Simulation summary

Formula  Symmetry  Theory  Difference between the lowest direct and fundamental band gaps (E_dir − Eg) in DD-r2SCANH [eV]
ordered In₀.₅Al₀.₅Se  C2/c, #15  DD-r2SCANH with spin-orbit coupling  0.42
TlGa2(BO3)3  C2/c  DD-r2SCANH with spin-orbit coupling  0.15
SiC  P-3m1  DD-r2SCANH  1.63
GeSi9  R3m  DD-r2SCANH with spin-orbit coupling  1.20
Ca4PbO5  I4/m  DD-r2SCANH with spin-orbit coupling  0.00
InAl₂Sb₃  P6₃mc, #186  DD-r2SCANH with spin-orbit coupling  0.07
RbCuHfSeS₂  Cmcm, #63  DD-r2SCANH with spin-orbit coupling  0.00
Sr₂Al₂C₂O  R3̄m, #166  DD-r2SCANH with spin-orbit coupling  0.78